Calculated properties

## LaIr2Zn2B in P4/mmm, Y substituting for La, 1 in 4
DFT-PBEsol results
density of states within about 0.4 eV of the Fermi level: 0.299 states/eV per atom

## Pt9Sn2Bi in P4/mmm
DFT-PBEsol results
density of states within about 0.4 eV of the Fermi level: 0.507 states/eV per atom

## C2 N2 Nb3 Ta1 in P6̄m2, point defect Oᵢ⁰, 32-atom supercell
DFT-HSE06 results
density of states within about 0.4 eV of the Fermi level: 0.260 states/eV per atom

## In1 Pb1 Rh3 S2 in R3̄m, point defect Rh(S)⁰, 28-atom supercell
DFT-HSE06 results
density of states within about 0.4 eV of the Fermi level: 0.211 states/eV per atom

## As2 Sc6 Se1 Te3 in C2/m, point defect Se(As)⁰, 36-atom supercell
HSEsol results
density of states within about 0.4 eV of the Fermi level: 0.398 states/eV per atom

## tungsten diphosphide in Cmc2₁, point defect Al(W), x_Al = 25%
DFT-HSE06 results
density of states within about 0.4 eV of the Fermi level: 0.220 states/eV per atom

## Mo3 S6 Se2 Sn1 in P3m1, point defect V(Mo)⁰ (site 3 of 3), 36-atom supercell
DFT-r2SCAN results
density of states within about 0.4 eV of the Fermi level: 0.226 states/eV per atom

## Fe9 Nb2 Zr1 in R3̄m, point defect Fe(Nb)⁰, 36-atom supercell
DFT-r2SCAN results
density of states within about 0.4 eV of the Fermi level: 0.691 states/eV per atom
spin polarisation near the Fermi level: -12.14 %
net spin moment of the cell: 56.33 μB
largest spin moment on one atom: 3.036 μB